Calculated properties

vdW-DF2 predicts that Sc3Te4 [C2/m] has a near-Fermi-level density of states (DOS, window half-width ≈ 0.2 eV) of 0.551 states/eV per atom.

r2SCAN gives a (100)-oriented Zr4CoNi surface [I422] (6.3 Å film) a near-Fermi-level density of states (DOS, window half-width ≈ 0.2 eV) of 1.225 states/eV per atom.

r2SCAN gives a (100)-oriented NbIr8 surface [I4/mmm] (8.2 Å film) a near-Fermi-level density of states (DOS, window half-width ≈ 0.2 eV) of 1.089 states/eV per atom.

MGGAC predicts that ScNbCo2 [P4/mmm] has a near-Fermi-level density of states (DOS, window half-width ≈ 0.2 eV) of 0.553 states/eV per atom, a mean Fermi velocity ⟨vF⟩ of 3.204 10⁵ m/s, a spin polarization near the Fermi level of 68.36 % and a largest atomic spin magnetic moment of 1.420 μ_B.

PBEsol gives the (10-10) surface of Y3Rh2PdIn3 [P-62m] (6.5 Å film) a near-Fermi-level density of states (DOS, window half-width ≈ 0.2 eV) of 0.687 states/eV per atom.

HSE06 gives a (10-10)-oriented Hf2Pd3In surface [P-3m1] (12.0 Å film) a near-Fermi-level density of states (DOS, window half-width ≈ 0.2 eV) of 0.466 states/eV per atom.

PBEsol+SOC predicts that a (110)-oriented RhCoZnAl surface [F-43m] (4.1 Å film) has a near-Fermi-level density of states (DOS, window half-width ≈ 0.2 eV) of 1.315 states/eV per atom, a largest atomic spin magnetic moment of 1.238 μ_B and a maximum absolute m_orb over all atomic sites of 0.159 μ_B.

r2SCAN+SOC gives a (11-20)-oriented C40 niobium disilicide surface (6.4 Å film) (remark: doubtful) a near-Fermi-level density of states (DOS, window half-width ≈ 0.2 eV) of 0.420 states/eV per atom.

HSE06 predicts that a (101)-oriented Ta5Mn4Fe surface [P4/mmm] (8.9 Å film) has a near-Fermi-level density of states (DOS, window half-width ≈ 0.2 eV) of 0.358 states/eV per atom, a spin polarization near the Fermi level of 11.63 % and a largest atomic spin magnetic moment of 4.253 μ_B.

HSE06 predicts that magnesium silicide (Mg2Si) [P4/nmm] has a near-Fermi-level density of states (DOS, window half-width ≈ 0.2 eV) of 0.213 states/eV per atom.

r2SCAN+SOC predicts that the (110) surface of CaRu2Ga3 [Cmcm] (18.1 Å film) has a near-Fermi-level density of states (DOS, window half-width ≈ 0.2 eV) of 0.566 states/eV per atom.

vdW-DF2 gives La5Ag3 [P4/mmm] a near-Fermi-level density of states (DOS, window half-width ≈ 0.2 eV) of 1.339 states/eV per atom.

r2SCAN gives a (110)-oriented LaIr2Al3 surface [Cmcm] (18.5 Å film) a near-Fermi-level density of states (DOS, window half-width ≈ 0.2 eV) of 0.476 states/eV per atom.

PBEsol gives a (10-11) film of Pt2Sn5 (about 8 Å thick) a near-Fermi-level density of states (DOS, window half-width ≈ 0.2 eV) of 0.453 states/eV per atom.

vdW-DF3-opt1 predicts that BaRh2GeP [I4mm] has a near-Fermi-level density of states (DOS, window half-width ≈ 0.2 eV) of 0.428 states/eV per atom.

r2SCAN+SOC gives a (110)-oriented ZrAg5 surface [P4/mmm] (6.2 Å film) a near-Fermi-level density of states (DOS, window half-width ≈ 0.2 eV) of 0.484 states/eV per atom.